CH3C(O)2N adsorbed on Cu(111) by rev-vdW-DF2 (remark: some starts fell apart, so it may be short-lived) → nearest-neighbour C_ads–Cu_surf distance 2.25 Å, nearest-neighbour N_ads–Cu_surf distance 1.90 Å, nearest-neighbour O_ads–Cu_surf distance 2.03 Å, intra-adsorbate C–H bond length 1.10 Å, carbon–carbon bond length in the adsorbate 1.52 Å, intra-adsorbate C–N bond length 1.49 Å